Relaxed structures from a DFT study of F on O's site next to P on Si's site in Si2N2O (Cmc21)

They can include metastable forms, forms that only their symmetry keeps from distorting, and reference structures, such as a clean host or a free molecule. Many lattices were held, and may come from another functional. Learned potentials proposed many of the starting structures, and made any amorphous part.

A supercell with the defect (1 F, 64 N, 31 O, 1 P and 63 Si atoms, charge +1, net moment 1 μB), relaxed in HSE06:
160
Lattice="4.4423 8.2515 -9.7118 -4.4423 -8.2515 -9.7118 -13.327 -2.7505 0" pbc="T T T"
N -1.952 -0.687 -18.669
Si -11.76 -3.582 -16.995
Si -10.458 -0.831 -17.001
Si -7.304 -0.84 -16.979
Si -1.582 -0.825 -16.996
O -8.881 -1.147 -16.771
O -13.335 -3.882 -16.746
N -11.373 -2.074 -16.245
N -6.384 -2.078 -16.235
N -2.499 -2.071 -16.244
N -6.929 0.686 -16.249
N -1.977 0.682 -16.243
Si -10.453 -4.676 -14.57
Si -7.313 -4.674 -14.565
Si -11.754 -1.908 -14.585
Si -6.014 -1.926 -14.564
Si -2.874 -1.924 -14.574
Si -10.452 0.832 -14.575
Si -7.307 0.829 -14.57
Si -1.584 0.833 -14.575
O -8.886 -4.353 -14.322
O -4.444 -1.608 -14.323
O -8.879 1.149 -14.335
O -0.004 1.138 -14.339
N -10.843 -6.164 -13.774
N -11.365 -3.419 -13.822
N -6.394 -3.43 -13.81
N -2.489 -3.427 -13.816
N -10.833 -0.675 -13.818
N -6.934 -0.678 -13.816
N -1.966 -0.672 -13.819
N -6.39 2.072 -13.814
N -2.498 2.077 -13.815
Si -11.798 -3.52 -12.189
Si -10.445 -0.818 -12.152
Si -10.476 -6.333 -12.105
Si -7.317 -6.318 -12.132
Si -6.005 -3.566 -12.145
Si -2.866 -3.577 -12.147
Si -7.308 -0.828 -12.142
Si -1.611 -0.813 -12.149
Si -6.023 1.922 -12.139
Si -2.881 1.93 -12.144
Si -1.568 4.662 -12.144
Si 1.576 4.669 -12.144
O -8.903 -6.563 -11.857
O -4.437 -3.89 -11.905
O -13.353 -3.849 -11.921
O -8.881 -1.158 -11.907
O -4.451 1.606 -11.905
O 0.004 4.341 -11.903
N -15.288 -7.579 -11.388
N -11.382 -7.593 -11.37
N -6.911 -4.814 -11.383
N -11.385 -2.056 -11.394
N -6.381 -2.064 -11.381
N -2.487 -2.075 -11.384
N -10.825 0.677 -11.384
N -6.942 0.679 -11.383
N -1.973 0.684 -11.381
N -6.398 3.428 -11.385
N -2.497 3.429 -11.384
N 1.95 6.174 -11.386
N -10.974 -4.818 -11.319
P -11.545 -4.849 -9.773
Si -16.204 -10.194 -9.716
Si -11.816 -7.537 -9.719
Si -14.953 -7.448 -9.714
Si -6.018 -7.441 -9.721
Si -7.206 -4.67 -9.712
Si -11.764 -1.883 -9.734
Si -5.991 -1.904 -9.713
Si -2.861 -1.92 -9.713
Si -10.448 0.825 -9.714
Si -7.306 0.824 -9.709
Si -1.588 0.829 -9.714
Si -6.017 3.573 -9.713
Si -2.874 3.572 -9.712
Si -1.554 6.296 -9.714
Si 1.582 6.316 -9.714
O -13.367 -7.191 -9.467
O -4.448 -7.123 -9.494
O -4.424 -1.563 -9.479
O -8.879 1.136 -9.461
O -0.005 1.151 -9.49
O -4.445 3.899 -9.474
O 0.009 6.633 -9.47
F -8.75 -4.333 -9.446
N -15.308 -8.946 -8.951
N -10.991 -6.162 -8.968
N -6.906 -6.178 -8.963
N -6.325 -3.421 -8.953
N -2.508 -3.433 -8.956
N -10.82 -0.696 -8.954
N -1.926 -0.686 -8.957
N -6.386 2.066 -8.954
N -2.502 2.066 -8.952
N -6.943 4.808 -8.955
N -1.941 4.803 -8.952
N 1.952 4.808 -8.957
N -11.351 -8.963 -8.939
N -11.411 -3.444 -8.947
N -6.928 -0.68 -8.949
Si -10.48 -6.302 -7.289
Si -7.314 -6.32 -7.302
Si -5.999 -3.575 -7.271
Si -2.869 -3.582 -7.279
Si -10.441 -0.818 -7.278
Si -7.3 -0.825 -7.277
Si -1.583 -0.825 -7.278
Si -6.015 1.921 -7.283
Si -2.872 1.923 -7.279
Si -1.568 4.663 -7.279
Si 1.576 4.671 -7.284
O -8.908 -6.628 -7.165
Si -11.766 -3.56 -7.224
O -13.331 -3.903 -7.032
O -4.434 -3.91 -7.01
O -8.875 -1.151 -7.039
O -4.444 1.607 -7.033
O 0.005 4.343 -7.04
N -15.265 -7.573 -6.535
N -10.838 -4.812 -6.523
N -6.947 -4.816 -6.537
N -11.376 -2.056 -6.526
N -6.38 -2.069 -6.524
N -2.496 -2.072 -6.529
N -10.82 0.684 -6.528
N -6.93 0.682 -6.514
N -1.949 0.681 -6.525
N -6.4 3.425 -6.521
N -2.493 3.428 -6.522
Si -7.312 -4.667 -4.861
Si -6.006 -1.922 -4.854
Si -2.866 -1.924 -4.855
Si -10.451 0.832 -4.854
Si -1.579 0.83 -4.852
Si -10.457 -4.67 -4.843
Si -11.758 -1.911 -4.846
Si -7.307 0.833 -4.844
O -8.886 -4.347 -4.623
O -4.437 -1.601 -4.607
O -8.879 1.149 -4.602
O -0.004 1.159 -4.619
N -11.388 -3.428 -4.104
N -6.389 -3.429 -4.102
N -2.489 -3.432 -4.103
N -10.826 -0.678 -4.101
N -6.927 -0.677 -4.097
N -1.944 -0.681 -4.104
N -2.509 2.067 -4.093
Si -11.76 -3.581 -2.428
Si -7.309 -0.852 -2.437
Si -10.458 -0.834 -2.428
Si -1.58 -0.831 -2.432
O -13.334 -3.887 -2.184
O -8.882 -1.148 -2.183
N -11.374 -2.078 -1.674
N -6.384 -2.081 -1.671
N -1.977 0.672 -1.674
